According to r²SCAN, Nb3CN2 (space group Amm2) has a mass per unit volume of 7.525 g/cc, a nearest-neighbor distance averaged over all atoms of 2.094 Å, a unit-cell parameter a of 2.924 Å, a cell parameter along the b axis of 9.213 Å, a c of 5.222 Å and a first-shell ⟨d⟩ at the Nb site of 2.162 Å. According to r²SCAN, MgMoN$_2$ (space group #194) ((11$\bar{2}$0) plane strained biaxially by +1.6%) has a total energy per atom referenced to zero strain of 8.605 meV/atom and an avg. in-plane stress (+ = tension) of 8.965 GPa. According to HSE12s, Au2Ag3 (space group R-3m) has a computed band gap of 0.00 eV. According to PET-OMAD-S (machine-learned potential), TaNiCuAl (space group #216) has a bulk modulus K of 174 GPa. At the PET-OMat-S (machine-learned potential) level, Sn$_3$Ge$_2$SiN$_8$ (space group #160) shows a shear modulus (VRH average) of 133.5 GPa, an E$_{VRH}$ of 324.2 GPa, an elastic constant C$_{11}$ of 380.2 GPa, an elastic constant C$_{12}$ of 106.7 GPa, an elastic constant C$_{13}$ of 72.27 GPa and an elastic constant C$_{33}$ of 439.5 GPa. At the MS1 level, ZrFe$_3$Co$_2$ (space group #44) shows a DOS within ~0.4 eV of E$_F$ of 0.698 states/eV per atom, a spin polarisation in the vicinity of the Fermi level of -46.47 % and a largest atomic spin magnetic moment of 2.943 μB. At the PET-OMat-S (machine-learned potential) level, GaAl$_2$BAs$_4$ (space group #160) shows a shear modulus (VRH average) of 42.66 GPa, an E$_{VRH}$ of 106.6 GPa, an elastic constant C$_{11}$ of 126.3 GPa, an elastic constant C$_{12}$ of 41.81 GPa, an elastic constant C$_{13}$ of 35.84 GPa and an elastic constant C$_{33}$ of 161.4 GPa. According to PBEsol, Hf$_2$TiFe$_6$Sn$_3$ (space group #71) has a bulk modulus K of 200 GPa. At the r²SCAN level, TaNbBi$_2$ (space group #25) ((010) plane strained biaxially by +1%) shows a total energy per atom referenced to zero strain of 1.315 meV/atom and an avg. in-plane stress (+ = tension) of 0.858 GPa. At the PBEsol level, CsCd$_4$P$_2$As (space group #123) shows an elastic constant C$_{13}$ of 15.83 GPa, an elastic constant C$_{33}$ of 41.84 GPa, an elastic constant C$_{44}$ of 11.06 GPa, a Poisson's ratio ν$_H$ in the Hill approximation of 0.274, a polycrystalline longitudinal sound velocity of 3.064 km s⁻¹ and a transverse elastic wave velocity in the polycrystal of 1.710 km s⁻¹. According to PET-OMAD-S (machine-learned potential), AlB2-type HfB2 (space group P6/mmm) (+1.5% uniaxial strain along [11-20]) (remark: without LO-TO splitting) has a top zone-centre optical mode of 757 1/cm. According to SOGGA, LaFe$_2$In$_2$B (space group #123) has a computed band gap of 0.00 eV. At the r²SCAN level, Ni2AuSn2 (space group P3m1) (at 3 GPa) (remark: without LO-TO splitting) shows a top zone-centre optical mode of 248 1/cm. At the r²SCAN level, In$_4$AlN$_5$ (space group #160) (uniaxially strained by -4.5% along [1$\bar{1}$00]) (remark: without LO-TO splitting) shows a top zone-centre optical mode of 771 1/cm. According to BLYP+U, AlVO$_4$ (space group #216) (remark: without LO-TO splitting) has a top zone-centre optical mode of 999 1/cm. According to SevenNet-l3i5+D3(BJ) (machine-learned potential), BaGeAs$_2$O$_8$ (space group #12) ((001) plane strained biaxially by -0.5%) (remark: without LO-TO splitting) has a top zone-centre optical mode of 884 1/cm.